Calculated properties

HSE (33% exact exchange) defect energies in mass action gives GaAs (dopant: Zn, doping density: 10^17/cm³, growth: 700 °C at anion share 0.4) a base-10 logarithm of the hole concentration per cm³ of 16.98 and a supersaturation of the dopant of -1.03 eV.
VASP (PBEsol with hybrid band edges) gives Ge with 45% Si, doped with 10^17.8 cm⁻³ Al, grown at 600 °C with 10^−1 bar of hydrogen, annealed at 300 °C a base-10 logarithm of the hole concentration per cm³ of 17.74, an acceptor transition level relative to the VBM of 0.0185 eV and a supersaturation of the dopant of -0.427 eV.
Our DFT code (r2SCAN) gives GaP incorporating 30% GaAs and 10^18 magnesium atoms per cm³, grown at 1000 °C with anion share 0.9 under a hydrogen pressure of 10^−1 bar and subsequently heat-treated at 550 °C a base-10 logarithm of the hole concentration per cm³ of 17.91, an acceptor transition level relative to the VBM of 0.0337 eV, a log10 of the compensating charge concentration in cm⁻³ of 15.66, a log₁₀ of the solubility C_sol in cm⁻³ of 19.12 and a supersaturation of the dopant of -0.470 eV.
HSE (33% exact exchange) defect energies in mass action predicts that CuBr, doped with 10^20.5 cm⁻³ Li, grown at 100 °C with anion share 1 has a base-10 logarithm of the hole concentration per cm³ of 18.70, a log₁₀ of the solubility C_sol in cm⁻³ of 21.43 and a supersaturation of the dopant of -0.0687 eV.
VASP (PBEsol with hybrid band edges) gives Si:B ([B] = 10^19.45 cm⁻³) grown at 850 °C a base-10 logarithm of the hole concentration per cm³ of 19.45 and a supersaturation of the dopant of 0.0980 eV.
VASP (PBEsol with hybrid band edges) gives SnSe (dopant: K, doping density: 10^15.3/cm³, growth: 320 °C at anion share 1) a base-10 logarithm of the hole concentration per cm³ of 18.12 and a supersaturation of the dopant of -0.424 eV.
Our DFT code (r2SCAN) predicts that a solid solution of 10% Ge in Si grown at 400 °C and containing 10^20 Ga dopant atoms per cm³ has a base-10 logarithm of the hole concentration per cm³ of 20.00, an acceptor transition level relative to the VBM of 0.0367 eV and a supersaturation of the dopant of 0.320 eV.
VASP (PBEsol) gives GaSb (dopant: Zn, doping density: 10^18.15/cm³, growth: 700 °C at anion share 0.45) a base-10 logarithm of the hole concentration per cm³ of 19.58, an acceptor transition level relative to the VBM of 0.0105 eV, a log10 of the compensating charge concentration in cm⁻³ of 15.07 and a supersaturation of the dopant of -0.897 eV.
Our DFT code (r2SCAN) predicts that GaSb (dopant: Mg, doping density: 10^16.2/cm³, growth: 700 °C at anion share 0) has a base-10 logarithm of the hole concentration per cm³ of 19.81, an acceptor transition level relative to the VBM of 0.0102 eV, a log10 of the compensating charge concentration in cm⁻³ of 13.35 and a supersaturation of the dopant of -0.675 eV.
VASP (PBEsol with hybrid band edges) gives BP incorporating 15% BAs and 10^17.3 beryllium atoms per cm³, grown at 900 °C with anion share 0.1 under a hydrogen pressure of 10^−1 bar and subsequently heat-treated at 700 °C a base-10 logarithm of the hole concentration per cm³ of 17.20 and a supersaturation of the dopant of -0.571 eV.
Our DFT code (r2SCAN) predicts that 4H-SiC, doped with 10^18.3 cm⁻³ Al, grown at 2200 °C with anion share 1 has a base-10 logarithm of the hole concentration per cm³ of 17.67, an acceptor transition level relative to the VBM of 0.160 eV, a log10 of the compensating charge concentration in cm⁻³ of 13.76 and a supersaturation of the dopant of -1.84 eV.
VASP (PBEsol with hybrid band edges) predicts that SnS (dopant: Na, doping density: 10^18.6/cm³, growth: 360 °C at anion share 1) has a base-10 logarithm of the hole concentration per cm³ of 18.80 and a supersaturation of the dopant of -0.328 eV.
VASP (PBEsol with hybrid band edges) gives phosphorus-doped CuGaSe2 with a dopant concentration of 10^18 cm⁻³, grown at 575 °C with anion and copper shares of 0.9 and 1 respectively a base-10 logarithm of the hole concentration per cm³ of 17.51, an acceptor transition level relative to the VBM of 0.0408 eV, a log10 of the compensating charge concentration in cm⁻³ of 18.62 and a supersaturation of the dopant of 0.0476 eV.
Our DFT code (r2SCAN) gives ZnTe, doped with 10^17.5 cm⁻³ P and 10^17.5 cm⁻³ S, grown at 500 °C with anion share 1 a base-10 logarithm of the hole concentration per cm³ of 18.03, an acceptor transition level relative to the VBM of 0.0447 eV and a supersaturation of the dopant of -0.0806 eV.
Our DFT code (r2SCAN) predicts that WS2 incorporating 10% MoS2 and 10^20.55 niobium atoms per cm³, grown at 1100 °C with anion share 0.85 under a hydrogen pressure of 10^−2 bar and subsequently heat-treated at 500 °C (remark: hydrogen from H2 or its compound with the anion, whichever gives it the lower chemical potential) has a base-10 logarithm of the hole concentration per cm³ of 20.55, an acceptor transition level relative to the VBM of 0.109 eV and a supersaturation of the dopant of -0.249 eV.
VASP (PBEsol) gives MoS2 (dopant: Nb, doping density: 10^19/cm³, growth: 1100 °C at anion share 0.75) a base-10 logarithm of the hole concentration per cm³ of 18.46, a log₁₀ of the solubility C_sol in cm⁻³ of 20.92 and a supersaturation of the dopant of -1.10 eV.